(101)-oriented alpha-cristobalite SiO₂ with 4.9 Q3 Si-OH surface sites per nm², band of the umbrella of CH3 bonded to Si (3 modes per cell) at the reacting site before the step O-SiMe3* + SiH2(NEt2)2 → O-SiH2(NEt2)* + SiMe3(NEt2) (earlier: SiMe3(NMe2) binds at O-H and loses NMe2 as HNMe2), 1.6 nm² cell by r2SCAN+rVV10 (remark: such values missed their lab check in r2SCAN+rVV10) → harmonic band position averaged over modes with intensities as weights 1272 cm^-1, harmonic frequency ω of the deuterated analog (D for H) 1013 cm^-1